DFT results

Q: What does r2SCAN+rVV10 give for the reaction Zn-O + NH3 → Zn-NH2 + H-O of one molecule with one Zn-O bond in InGaZnO$_{4}$ with an amorphous structure (at one 1.95 Å bond picked for a low transition state and for a low product, with the attacked Zn bonded to 4 O, and the leaving O to 2 Zn, 1 Ga and 1 In at angles of 90°, 104° and 157° to the bond, before the molecule comes) (remark: a learned potential made the glass)?
A: The atoms-in-molecules (AIM) charge on the Zn undergoing attack is 1.30 e and the AIM charge on the departing oxygen atom is -1.30 e.